According to HSE03, monoclinic Mo4ReS9Te (Cm) (-2.4% biaxial strain in the (001) plane, other dimensions held) has a maximum local spin moment of 0.529 Bohr magnetons.
According to r2SCAN meta-GGA, tetragonal Mn6ZnSnN2 (P4/mmm) (remark: doubtful) has a formation enthalpy of -0.32 eV/atom.
At the PBE0-1/3 level, triclinic C36H30S6 (P-1) shows a calculated min. direct gap of 2.823 eV.
At the r2SCAN meta-GGA level, hexagonal ZrCu2Sn (P63/mmc) (-1.2% biaxial strain in the (0001) plane) shows a perpendicular strain ε⊥ along the (0001) normal of 1.060 %.
According to r2SCAN meta-GGA, tetragonal SrIrGe3 (I4mm) (+1.5% uniaxial strain along [110], other dimensions held) has a ⟨dNN⟩ of 2.615 Å, a minimum first-shell distance around Sr of 3.290 Å and a d_max from Sr to its first coordination shell of 3.558 Å.
According to OFR2, orthorhombic Au8In2SnPbSb4 (Cmmm) (+4.5% shear strain between [100] and [010]) has a density of states within about 0.4 eV of the Fermi energy of 0.434 states/eV per atom.
According to TPSS, tetragonal V4Mo3Rh (P4/mmm) has a calculated Eg of 0.00 eV.
At the r2SCAN meta-GGA level, Zn2SbPO6 (Cmcm) shows a calculated min. direct gap of 3.726 eV.